Within HSE06 ΔSCF on r²SCAN+rVV10 geometries, a Ru atom (bonded to 10 C) of intact adsorbed Ru(EtCp)2 on clean monoclinic HfO$_2$($\bar{1}$11) surface (coverage 0.76 per nm²) (remark: not checked against measurements; less sure for a transition metal in a compound) is found to have a core-level Ru 3d5/2 binding-energy shift (relative to Ru bonded to 10 C in gaseous Ru(EtCp)2) of 0.13 eV.
Within rev-vdW-DF2//r²SCAN+rVV10, N$_2$H$_4$ adsorbed at the bare (010) face of β-Ga$_2$O$_3$ (coverage 0.73 per nm², intact) (remark: the surface is metastable, as it has a lower form) is found to have an adsorption energy (negative if bound) of -2.94 eV.
Within HSE06 ΔSCF on r²SCAN geometries, C on Al's site next to interstitial H in α-Al2O3 in R-3c (charge +2, atom: O with 1 H at 1.01 Å and 3 Al at 1.88 to 1.91 Å, 1.0 Å from the defect) (remark: such values missed their lab check) is found to have a ΔE$_B$(O 1s) relative to the perfect crystal of 2.51 eV.
Within RPBE//r²SCAN+rVV10, the reaction O-AlMe2* + OH → O-AlMe(CH2)* + H2O (hydrogen abstraction by a radical; following O-H* + AlMe3 → O-AlMe2* + CH4; the grafted Al is bonded to one O and one OH of the surface) on α-cristobalite SiO2(101) with 4.9 single silanols per nm² (1.63 nm² cell) (remark: not checked against measurements) is found to have an E(separated products) − E(separated reactants) of -0.91 eV, a net energy change for adsorption plus surface reaction, starting from separated reactants and excluding product desorption of -0.92 eV and an energy change on desorption of the product molecule (adsorbed → gas) of 0.01 eV.
C$_2$H$_6$ on mono-H-terminated Si(100)-(2×1), both dimer atoms carrying one H each (coverage 0.85 per nm², intact) was studied in r²SCAN+rVV10, where its shortest adsorbate-surface C(ads)···H(surf) contact (non-bonded) equals 2.96 Å, its largest change in C-H bond length on adsorption equals 0.003 Å and its maximum adsorption-induced C–C bond length change equals -0.001 Å.
Within ωB97M(2)//PBE0-D3(BJ), the gas-phase reaction [V(vinyl)4]2 → 2 V(vinyl)4 (remark: not checked against measurements; a ground state's spin is unsure; a species has a lower, rearranged form) is found to have a 298 K dissociation enthalpy of 78.6 kJ/mol.
An O atom (bonded to 1 In, 1 Ga and 2 Zn; 3.06 Å from the defect) at an O vacancy (charge 0; the missing O was bonded to 1 In and 3 Ga; nearest metals In at 1.8 Å, Ga at 2.0 Å, Ga at 2.3 Å, Ga at 2.3 Å and Zn at 3.5 Å) in amorphous oxide with a metal composition of In:Ga:Zn = 2:3:1 was studied in HSE06 on r²SCAN geometries (remark: such values missed their lab check; a learned potential made the glass), where its ¹⁷O C_Q equals -3.03 MHz.
Within r²SCAN, polar o-HfO$_2$ co-doped on the cation sublattice with Sc (6.25%) and Nb (6.25%) (stress-free, one quasi-random Hf28Sc2Nb2O64 cell, single domain, axis 1 the long one and 3 along the polarization as counted from fluorite) (remark: not checked against measurements) is found to have an e33 piezoelectric coefficient of -1.28 C/m2, an e31 piezoelectric coefficient of -2.08 C/m2, an e32 piezoelectric coefficient of -1.55 C/m2, an e15 piezoelectric coefficient of -0.34 C/m2 and an e24 piezoelectric coefficient of 0.66 C/m2.
Within PBE0-D3(BJ)//ωB97X-D3(BJ), the gas-phase ion-pair formation e⁻ + NbO(OH)2 → Nb(OH)2⁺ + O⁻ + e⁻ (remark: not checked against measurements) is found to have an E$_{th}$ (thermochemical, 0 K) of 12.80 eV.
Al(C$_2$H$_5$)* + H* → Al* + C$_2$H$_6$* on Al/Ni-terminated NiAl(110) was studied in rev-vdW-DF2 (remark: this method missed its lab check), where its E$_{TS}$ − E$_{IS}$, with the reactants adsorbed separately as the initial state equals 1.71 eV.
gaseous RhF2 (name: rhodium difluoride) was studied in B2GP-PLYP-D3(BJ)//ωB97X-D3(BJ) (remark: not checked against measurements), where its vertical ionization potential equals 10.99 eV, its first adiabatic ionization energy equals 10.76 eV, its vertical electron affinity EA_v equals 2.51 eV, its EA_adiab equals 2.64 eV and its vertical detachment energy of the anion equals 2.87 eV.
gaseous MoBr4⁺ (doublet, cation of: molybdenum tetrabromide) was studied in ωB97X-D3(BJ), where its net atomic charge of molybdenum in the Hirshfeld scheme equals 0.61 e, its Hirshfeld atomic charge of each Br equals 0.10 e, its integrated spin density on the Mo atom (Hirshfeld partitioning) equals 0.75 and its Hirshfeld atomic spin population of each Br equals 0.06.
Within r²SCAN, an O atom (bonded to 3 In; 3.73 Å from the defect) at an O vacancy (charge 0; the missing O was bonded to 3 In; nearest metals In at 1.7 Å, In at 2.1 Å, In at 2.3 Å, In at 3.3 Å and In at 4.0 Å) in non-crystalline In$_2$O$_3$ (remark: not checked against measurements; a learned potential made the glass; the structure isn't a minimum in HSE06; it may ionize in a larger cell; with the core hole its sign may differ) is found to have an O 1s BE shift (initial state only) vs. mean O BE of the defect-free film of -0.48 eV and an initial-state ΔBE(O 1s) vs. the same atom without the defect of -0.08 eV.
T2-molybdenum borosilicide (r2SCAN structure) was studied in r²SCAN with spin–orbit coupling + Boltzmann transport with a constant relaxation time (remark: the same calculation in r2SCAN missed its lab check on Hall coefficients for a constant mean free path), where its ordinary Hall effect (OHE) coefficient in a weak a-axis magnetic field at 295 K (negative for electrons) equals -1.31 ×10⁻¹⁰ m³/C, its ordinary Hall resistivity per unit field ρ$_H$/B at 295 K for weak B along c (negative for electron-like conduction) equals -3.12 ×10⁻¹⁰ m³/C and its directional mean of the ordinary Hall coefficient for ω$_{cτ}$ ≪ 1 at 295 K (R$_H$ < 0 for electrons) equals -1.92 ×10⁻¹⁰ m³/C.
Within ωB97M-V/SMD//B3LYP-D4 with no outer waters, the [Si(C$_6$H$_4$NO$_2$)(OH)$_3$] species in an aqueous medium (trigonal bipyramidal, singlet, ligand bound by 1 carboxyl O and 1 ring N; ligand, in any protonation state: picolinate) is found to have an E(HOMO) of -10.308 eV, an energy of the lowest unoccupied molecular orbital (which may be diffuse) of -0.191 eV, a continuum solvation energy of -76.8 kJ/mol and a molecular electric dipole moment of 8.25 D.
The [010]-oriented step edge on the aluminum-terminated (100) face of RuAl (ruthenium monoaluminide) in Pm$\bar{3}$m (unreconstructed, one layer high, from the vicinal (501) surface with terraces 14.9 Å wide, second lowest-energy edge termination in PBEsol at midway chemical potentials, whose least coordinated atom is Al with 8 neighbours, with 0.5 fewer Al atoms per period than the crystal and its terraces would have) was studied in GGA-PBEsol (remark: the same calculation in r2SCAN+rVV10 missed its lab check), where its step formation energy per period at chemical potentials midway between the elemental limits equals 1139 meV, its E$_{step}$ per unit length (μ midway between the pure-element limits) equals 382.6 meV/Å, its step formation energy per period in the Ru-rich limit (μ_Ru of pure Ru) equals 832 meV and its step formation energy per period in the Al-rich limit (μ_Al of pure Al) equals 1446 meV.
the gas-phase dissociation iPr-amd → (CH3)2CHNC(CH3)N + iPr (parent molecule: the neutral radical of the N,N'-diisopropylacetamidinato ligand) was studied in PBE0-D3(BJ)//ωB97X-D3(BJ) (remark: not checked against measurements), where its bond strength (BDE, 0 K) equals 3.03 eV.
the fcc Cu(111) / 12 S atoms per nm² / fcc Cu(111) junction (listed from the bottom up, close-packed rows parallel, the two leads aligned) was studied in LAK + Landauer transport (remark: the same calculation in r2SCAN missed its lab check on sharp joins of pure metals; an idealized interface), where its specific resistance equals 5.47 fΩ m², its mean electron reflection probability equals 85.9 % and its Landauer–Büttiker conductance per unit area equals 0.1571 ×10¹⁵ S/m².
Within r²SCAN, $\mathrm{Hg_{Si}}$ in 4H-carborundum in P6$_3$mc (on the hexagonal site of Si, net spin 2 μB at charge 0 and 1 μB at charge -1) (remark: such values missed their lab check) is found to have a full width at half maximum of the emission band at 0 K for hole capture at charge -1 of 0.29 eV.
B2 MgRh was studied in PBEsol + Boltzmann transport with electron-phonon scattering (remark: the same calculation in r2SCAN missed its lab check), where its phonon-limited electrical resistivity at 295 K equals 4.98 μΩ-cm and its phonon-limited electron mean free path at 295 K, calculated as ρλ divided by the phonon-limited resistivity equals 15.3 nm.
Within r²SCAN+rVV10, a Si DB with three Si nearest neighbours near the interface of Si(001)/SiO$_2$/HfO$_2$ (0.6 Å into the Si from interface 4, the lower (001) face of Si against SiO2, total charge 0, reaction: Si-H + H2O → Si-OH + H2) (remark: one path at one site in one model; an end point may not be fully relaxed; the products have a lower arrangement; not checked against measurements) is found to have an E$_{TS}$ − E$_{FS}$ of 1.70 eV.
Within ωB97M-V/SMD//B3LYP-D4, Ge–Ge bond rupture on OH⁻ attack in aqueous medium (germanium represented by the cluster Ge(GeH$_3$)(OH)$_2$–GeH$_3$) (3 further explicit waters, etchant at 1 mol/L, associative path) (remark: this method missed its lab check) is found to have a ΔE$_{el}$(separated reactants → reactant complex) of -57.0 kJ/mol, an electronic energy of TS1 (Ge–O bond formation and H transfer) relative to the separated reactants of -23.5 kJ/mol, an electronic energy of the first intermediate (adduct) relative to the separated reactants of -51.8 kJ/mol, an E$_{el}$(TS2, Ge–Ge breaking) − E$_{el}$(separated reactants) of -13.4 kJ/mol, an electronic energy ΔE of intermediate 2 (after bond scission, with a new group bound to the centre) referenced to the free reactants of -23.7 kJ/mol and an E$_{elec}$(TS3, H transfer) − ΣE_elec(isolated reactants) of 13.6 kJ/mol.
An O atom (bonded to 3 In and 1 Zn at 2.00 to 2.46 Å) in amorphous oxide with a metal composition of In:Ga:Zn = 2:1:3 (defect-free, quenched sample 1) was studied in r²SCAN (remark: such values missed their lab check; a learned potential made the glass), where its ¹⁷O C_Q equals 4.21 MHz and its asymmetry parameter η of the electric field gradient tensor equals 0.17.
The reaction BH* → B* + H* (decomposition of an adsorbed fragment; the group's H moves to a surface Ge atom that is three or more bonds from its site) bridging neighbouring atoms of two dimers in one row (Ge and Ge) on otherwise clean silicon (001)-(2×1) surface whose top atomic layer is germanium (2.36 nm² cell) was studied in rev-vdW-DF2//r²SCAN+rVV10 (remark: r2SCAN+rVV10 missed its lab check on barriers; a lower path may exist; a spin crossing wasn't calculated; a state with two lone dangling bonds may have a lower, spin-polarized form; its electronic state is in doubt; the reference surface relaxed to a lower form; the surface rearranged as it relaxed), where its energy barrier of the reverse step equals 0.94 eV.